4H-SiC, chromium at the carbon position (Cr$_\text{C}$), 4H, C(k) site, q = +1, 3 unpaired electrons, off-center Cr resembling an interstitial-vacancy pair
functional: DFT (r2SCAN)
shortest Cr–C distance among the neighbors of Cr and of its initial site: 2.15 Å
Cr–C bond-stretching force constant (closest C atom among the neighbours of Cr and of its original site): 6.1 eV/Å²
interatomic distance from Cr to each of its 2nd to 3rd nearest C among the neighbours of Cr and of its original site: 2.16 Å
Cr–C stretching force constant for the 2nd to 3rd nearest C atoms among the neighbors of Cr and of its initial site: 5.7 eV/Å²
interatomic distance from Cr to each of its 3 nearest Si among the neighbours of Cr and of its original site: 2.19 Å
longitudinal force constant between Cr and each of the 3 nearest Si atoms neighboring it or its starting site: 13.9 eV/Å²

C [Fd-3m], Cr on C's site, neutral, 2 unpaired electrons
functional: hybrid DFT (HSE06)
remark: from a small supercell, whose images affect the defect strongly
Cr–C distance to the 4 nearest C neighbors: 1.77 Å
k$_{stretch}$(Cr–C) for the 4 nearest C atoms: 30.0 eV/Å²